Simulation summary

We ran SevenNet-l3i5 (machine-learned potential) on beta-Ni4Mo and found that its ω_max(Γ) of the simulation cell is 250.5 1/cm.
When Bi3SbS4F4 (Pm, #6) is calculated with r²SCAN+D3(BJ), the ω_max(Γ) of the simulation cell is 345.2 1/cm.
When Zr8AgAuGa2 (P422) is calculated with DFT-r2SCAN (remark: doubtful: the k-mesh, or the interpolation on it, may be too coarse), the ω_max(Γ) of the simulation cell is 234.6 1/cm.
We ran DFT-r2SCAN on CdP2 (I4122) and found that its ω_max(Γ) of the simulation cell is 445.8 1/cm.
When antimony selenoiodide (C2/m, #12) is calculated with r²SCAN+D3(BJ), the ω_max(Γ) of the simulation cell is 202.8 1/cm.
We ran DFT-PBEsol on Y2S2Te (Immm, #71) and found that its ω_max(Γ) of the simulation cell is 315.8 1/cm.
When Ru2ZrGe (Fm-3m, #225) is calculated with PET-OMat-S (machine-learned potential), the ω_max(Γ) of the simulation cell is 247.5 1/cm.
We ran vdW-DF-cx on AlAgSeS (I2_12_12_1, #24) and found that its ω_max(Γ) of the simulation cell is 430.4 1/cm.
When CsISO2 (Cm, #8) is calculated with DFT-r2SCAN, the ω_max(Γ) of the simulation cell is 769.9 1/cm and the formation energy referenced to the R3m phases of CsIO3 and CsIS3 is 70.88 meV per atom.
When Pb3HfO8 (Immm, #71) is calculated with DFT-PBEsol, the ω_max(Γ) of the simulation cell is 681.2 1/cm.
We ran PET-OMat-S (machine-learned potential) on Cu3PdNi2P6 (R-3, #148) and found that its ω_max(Γ) of the simulation cell is 319.8 1/cm and its formation energy referenced to the P-3m1 phases of NiCuP2 and PdCuP2 is 11.38 meV per atom.
We ran DFT-r2SCAN on GaSc3O6 (R-3, #148) and found that its ω_max(Γ) of the simulation cell is 693.3 1/cm.
We ran SevenNet-l3i5 (machine-learned potential) on Ga2CO (P-4m2, #115) and found that its ω_max(Γ) of the simulation cell is 650.3 1/cm.
When Cs3KH4 (Cmmm) is calculated with DFT-r2SCAN, the ω_max(Γ) of the simulation cell is 762.2 1/cm.
When SnGeO2 (Pc, #7) is calculated with rVV10, the ω_max(Γ) of the simulation cell is 511.4 1/cm and the formation energy referenced to the Pca21 phases of GeO and SnO is -8.858 meV per atom.
When Mg2BaSeS2 (Immm, #71) is calculated with PET-OMat-S (machine-learned potential), the ω_max(Γ) of the simulation cell is 305.9 1/cm and the formation energy referenced to the Immm phases of BaMg2S3 and BaMg2Se3 is -8.423 meV per atom.
We ran r²SCAN+D3(BJ)-ATM on KCsGeCl6 (F-43m, #216) and found that its ω_max(Γ) of the simulation cell is 307.9 1/cm and its formation energy referenced to the I4/m phases of K2GeCl6 and Cs2GeCl6 is 9.198 meV per atom.
When SiGe3C6 (Cm) is calculated with DFT-HSE06, the ω_max(Γ) of the simulation cell is 970.9 1/cm.
When PbHgSe2 (P-4m2, #115) is calculated with DFT-PBEsol, the ω_max(Γ) of the simulation cell is 159.6 1/cm and the formation energy referenced to the F-43m phases of HgSe and PbSe is 39.02 meV per atom.
When BeMgO2 (Pmc2_1, #26) is calculated with DFT-PBEsol, the ω_max(Γ) of the simulation cell is 834.5 1/cm and the formation energy referenced to the P63mc phases of BeO and MgO is 76.69 meV per atom.
We ran DFT-r2SCAN on AgLaMgP2 (Cm, #8) and found that its ω_max(Γ) of the simulation cell is 309.2 1/cm.
When Co2NiIn3 (P4/mmm) is calculated with PET-OMat-S (machine-learned potential), the ω_max(Γ) of the simulation cell is 202.1 1/cm.
When TiSn2Se6 (C2/m, #12) is calculated with r²SCAN+D3(BJ), the ω_max(Γ) of the simulation cell is 272.6 1/cm.
We ran PET-OMAD-S+D3(BJ) (machine-learned potential) on SnHgAg2Se4 (I-42m, #121) and found that its ω_max(Γ) of the simulation cell is 229.1 1/cm.